WP2 (Cmc21), +4.5% shear strain between [010] and [100] by AM05 → electronic density of states near the Fermi level (within about 0.2 eV) 0.179 states/eV per atom